Computed values

| Compound | Symmetry | Case | Method | Remark | Result |
|---|---|---|---|---|---|
| WCr | Imma | (001) face, slab thickness = 8.5 Å | r²SCAN+rVV10 | - | near-Fermi-level density of states (DOS, window half-width ≈ 0.2 eV) 0.862 states/eV per atom |
| Cu$_{5}$Si$_{10}$Ge$_{2}$P$_{13}$ | Cm | close dopant pair | DFT (r2SCAN) | - | length of lattice vector a 12.03 Å; unit-cell parameter b 11.23 Å; cell length c 8.973 Å; closest separation of the Ge atom pair 3.185 Å |
| Tl2TiCl2Br4 | C2/m | (110) surface, 11.5 Å film | DFT-PBEsol | - | CBM depth below vacuum 5.01 eV |
| CuGa$_{5}$O$_{8}$ | F$\bar{4}$3m | N substitutional on O (next to 4 Ga), 1-in-16 replacement | DFT (r2SCAN) | - | length of lattice vector a 8.320 Å; average nearest-neighbor distance at the 4-coordinate dopant site 1.934 Å; relative change in volume per atom -0.246 % |
| InSbS | Cm | - | DFT-PBEsol | - | directionally averaged hole effective mass (harmonic mean) 0.527 mₑ |
| alpha-strontium uranate | - | Se substitutional on O (10-fold site), 1-in-16 replacement | DFT-PBEsol | - | calculated widest DOS gap near the Fermi level E$_{F}$ 1.680 eV; calculated HOMO-LUMO energy gap ΔE$_{HL}$ 1.680 eV |
| Au3Cu | R-3m | (11-20) surface, 8.5 Å film | WC | doubtful: it includes the strain energy of another functional's geometry | surface energy γ 1.65 J/m^2 |
| Ti$_{3}$Ta$_{2}$Al$_{2}$C$_{3}$ | R3m | neutral Ti-site vacancy (site 2 of 3), 40-atom supercell, referenced to the pure elements | hybrid DFT (HSE06) | doubtful: it includes the strain energy of another functional's geometry | formation energy E$_{f}$ 5.25 eV |
| RbK2P | Fm-3m | - | PET-MAD-S 1.6 (machine-learned potential) | without LO-TO splitting | highest phonon wavenumber at q = 0 (without LO–TO splitting) 140 cm⁻¹ |
| L21 TbPd2Sn | - | - | DFT (r2SCAN) | - | near-Fermi-level density of states (DOS, window half-width ≈ 0.2 eV) 0.533 states/eV per atom; ⟨v$_{F}$⟩ 4.694 10⁵ m/s; degree of spin polarisation around E$_{F}$ -6.34 %; largest atomic spin magnetic moment 5.865 μ_B |
| Sc$_{2}$TiVO$_{6}$ | R3 | neutral Sc-site vacancy (site 2 of 2), 40-atom supercell | hybrid DFT (HSE06) | not the ground state | net spin magnetization integrated over the cell 9 μ_B |
| SrFeB | P4/nmm | (100) face, slab thickness = 9.2 Å | HSEsol | doubtful: it includes the strain energy of another functional's geometry | surface energy γ 1.31 J/m^2 |